Q: What does r2SCAN+rVV10 give for the 180° domain wall on the (101̄0) plane in wurtzite Ga₀.₇₅₀In₀.₂₅₀N (the zigzag inversion boundary IDB*, one random arrangement of 216 sites) (remark: not checked against measurements)?
A: The domain wall formation energy (DWE) is 290 mJ/m² and the average domain wall migration barrier per unit area for a one-step advance of a flat wall is 520 mJ/m².

Q: What does PBEsol on r2SCAN geometries give for vacancy-mediated Li diffusion in RuAl [Pm3̄m] (on Al's site, paired with a vacancy of Al) (remark: not checked against measurements; a structure wasn't relaxed in its final electronic state; an upper bound; activation energies built on it missed their lab check)?
A: The 3D migration barrier is 3.20 eV and the highest saddle-point energy for solute jumps, relative to the most stable solute–vacancy pair is 2.85 eV.

Q: What does r2SCAN+rVV10 give for a 2-atom Ru cluster on bare NiAl(110) (unreacted with the surface) (remark: this method missed its lab check)?
A: The energy of the heaped or upright form less the flat-lying form is 2.33 eV.

Q: What does LAK on r2SCAN geometries give for a metal with a share of the trapped electrons at an O vacancy holding one H (charge -1; with two electrons trapped on metals) in a-InGaZnO₄ cooled at a rate of 3 × 10¹² K/s (remark: such values missed their lab check; a learned potential made the glass; most sites may ionize in a larger cell; most sites are probably less stable than at charge +1)?
A: The ⁶⁷Zn nuclear quadrupole coupling constant C_Q (mean absolute value, 6 sites with Zn in that position) is 21.5 MHz, the min abs(C_Q) of ⁶⁷Zn over 6 sites where the atom is Zn is 14.2 MHz, the largest absolute ⁶⁷Zn NQCC (C_Q) of 6 sites with Zn in that position is 30.5 MHz and the standard deviation (1σ) of the magnitude of the ⁶⁷Zn quadrupolar coupling constant C_Q over 6 Zn sites is 6.1 MHz.

Task: estimate the RPBE//rev-vdW-DF2 result for the decomposition of surface-bound CH₃CH₂CH₂CH₃ to surface-bound CH₃CH₂CH₂CH₂ and hydrogen adatom on Ru(101̄1) (remark: the reactant is unbound in this method, so this means little).
Answer: activation energy from the adsorbed reactant 0.72 eV

Task: estimate the rev-vdW-DF2 result for the reaction SiH2I2* → SiH2I* + I* on Si-terminated PtSi(011) (axes b < a < c) precovered with 3.8 CH2CHCH2 per nm² (1.58 nm² cell) (remark: this method missed its lab check on clean surfaces' barriers; the barrier may be too high, as the path starts above the reactants' lowest state).
Answer: activation energy from the adsorbed reactant 0.96 eV, activation energy of the reverse reaction from the separately adsorbed products 1.74 eV and transition-state energy referenced to the vapour-phase reactant 0.43 eV

Task: estimate the HSE06 on r2SCAN geometries result for a Zn atom (bonded to 5 O; to 4 O without the defect; 2.46 Å from the defect) at an O vacancy holding two H (charge +2; as one H on metal and a hydroxyl; the missing O was bonded to 1 In and 3 Zn; nearest metals Zn at 1.9 Å, Zn at 2.2 Å, In at 2.3 Å, Zn at 2.8 Å and Zn at 3.1 Å) in non-crystalline In-Zn oxide of metal composition In:Zn = 1:5 (remark: such values missed their lab check; a learned potential made the glass).
Answer: ⁶⁷Zn C_Q 16.0 MHz

Q: What does r²SCAN give for Ni at the Σ = 9 (114)[11̄0] symmetric tilt grain boundary in bcc Mo (substituting for Mo, 1.19 solute atoms per nm²)?
A: The minimum Ni-Mo internuclear distance is 2.45 angstrom, the Bader charge of the Ni solute is -0.77 e and the Δδn (normal expansion, relative to clean GB) is -0.09 angstrom.